First-principles data

At the PBEsol level, a (100)-oriented surface of NbVB [I4/mmm, tetragonal] (slab thickness = 8.2 Å) shows a surface energy of 3.51 J/m2. According to HISS, a (010)-oriented surface of NiCu2Al2 [Cm, monoclinic] (slab thickness = 7.1 Å) (remark: doubtful: it includes the strain energy of another functional's geometry) has a surface energy of 1.80 J/m2. According to PBEsol, a (101)-oriented surface of Ru4CoAl5 [P4/mmm, tetragonal] (slab thickness = 11.6 Å) has a surface energy of 2.86 J/m2. According to PBEsol, a (100)-oriented surface of Ti3MoN2 [C2/m, monoclinic] (slab thickness = 4.2 Å) has a surface energy of 1.82 J/m2. At the r²SCAN level, a (11-20)-oriented surface of SrNi2Ge [R-3m, rhombohedral] (slab thickness = 6.1 Å) shows a surface energy of 1.23 J/m2. According to HSEsol, a (010)-oriented surface of eta-AuSn4 [Ccce, orthorhombic] (slab thickness = 17.6 Å) (remark: doubtful: it includes the strain energy of another functional's geometry) has a surface energy of 0.48 J/m2. According to r²SCAN, a (100)-oriented surface of ZrAu3 [Pmmn, orthorhombic] (slab thickness = 9.6 Å) has a surface energy of 1.36 J/m2. According to r²SCAN, the (100) surface of Fe6Ga2Al [C2/m] (5.9 Å film) has a surface energy of 1.96 J/m2. At the r²SCAN level, a (100)-oriented surface of In2PSb [C2, monoclinic] (slab thickness = 17.5 Å) shows a surface energy of 0.56 J/m2. According to mBEEF, a (100)-oriented surface of TaPd2 [Immm, orthorhombic] (slab thickness = 7.1 Å) (remark: doubtful: it includes the strain energy of another functional's geometry) has a surface energy of 2.16 J/m2. At the PBEsol level, a (101)-oriented surface of PdZnIn4 [P4/mmm, tetragonal] (slab thickness = 7.4 Å) shows a surface energy of 0.73 J/m2. At the PET-OMAD-S (machine-learned potential) level, a (11-20)-oriented surface of GaB3N3P [P3m1, trigonal] (slab thickness = 7.2 Å) shows a surface energy of 0.24 J/m2. At the optB88-vdW level, a (001)-oriented surface of Pt2Pd8Sn [C2/m, monoclinic] (slab thickness = 5.9 Å) (remark: doubtful: it includes the strain energy of another functional's geometry) shows a surface energy of 2.14 J/m2. According to PBEsol, a (101)-oriented surface of FeNi2 [I41/amd, tetragonal] (slab thickness = 10.3 Å) has a surface energy of 2.82 J/m2. At the PBEsol level, a (11-20)-oriented surface of Ta2NbWC3 [R3m, rhombohedral] (slab thickness = 7.7 Å) shows a surface energy of 3.54 J/m2. According to SOGGA, a (10-10)-oriented surface of Ca3RhIn3Ge2 [P-62m, hexagonal] (slab thickness = 19.0 Å) (remark: doubtful: it includes the strain energy of another functional's geometry) has a surface energy of 1.03 J/m2. At the PBEsol level, the (001) surface of Pd5AuAl6 [P2/m] (6.5 Å film) shows a surface energy of 1.39 J/m2. At the PBEsol level, a (100)-oriented surface of FrRb4H5 [Immm, orthorhombic] (slab thickness = 4.2 Å) shows a surface energy of 0.21 J/m2. At the PBEsol level, the (010) surface of Ga5PAs3Sb [Cm] (8.1 Å film) shows a surface energy of 0.65 J/m2. At the EAM (force field) level, a (010)-oriented surface of TaW2Mo [Immm, orthorhombic] (slab thickness = 8.9 Å) shows a surface energy of 2.34 J/m2. At the r²SCAN level, a (110)-oriented surface of Heusler Rh2NiSn (slab thickness = 8.6 Å) (remark: doubtful: it includes the strain energy of another functional's geometry) shows a surface energy of 1.50 J/m2. According to r²SCAN, the (11-20) surface of ScInN2 [P3m1] (5.3 Å film) has a surface energy of 1.65 J/m2. At the HSE06 level, a (001)-oriented surface of Ti2Rh [I4/mmm, tetragonal] (slab thickness = 19.4 Å) (remark: doubtful: it includes the strain energy of another functional's geometry) shows a surface energy of 3.09 J/m2. At the PBEsol level, a (101)-oriented surface of Hf4CoP [P4/mcc, tetragonal] (slab thickness = 8.1 Å) shows a surface energy of 2.08 J/m2. At the PET-MAD-S 1.6 (machine-learned potential) level, a (110)-oriented surface of AgInSn [F-43m, cubic] (slab thickness = 9.3 Å) shows a surface energy of 0.59 J/m2. According to r²SCAN, a (010)-oriented surface of LuMoO4Cl [P-1, triclinic] (slab thickness = 11.9 Å) has a surface energy of 0.48 J/m2. At the LDA level, a (10-10)-oriented surface of HfNiGe [P63mc, hexagonal] (slab thickness = 14.0 Å) (remark: doubtful: it includes the strain energy of another functional's geometry) shows a surface energy of 2.75 J/m2. According to r2SCAN+rVV10, a (100)-oriented surface of Pd2SeS3 [P21, monoclinic] (slab thickness = 11.5 Å) (remark: doubtful: it includes the strain energy of another functional's geometry) has a surface energy of 0.79 J/m2. According to LDA, a (110)-oriented surface of tetrataenite (FeNi) (slab thickness = 7.0 Å) (remark: doubtful: it includes the strain energy of another functional's geometry) has a surface energy of 3.37 J/m2. According to PET-OMAD-S (machine-learned potential), a (101)-oriented surface of ThCr2Si2-type BaRu2As2 (slab thickness = 11.8 Å) has a surface energy of 1.34 J/m2. At the PET-OMat-S (machine-learned potential) level, a (010)-oriented surface of copper indium sulfide [Pnma, orthorhombic] (slab thickness = 9.5 Å) shows a surface energy of 0.35 J/m2. According to r²SCAN, a (100)-oriented surface of CoVO4 [C2/m, monoclinic] (slab thickness = 16.6 Å) has a surface energy of 1.12 J/m2.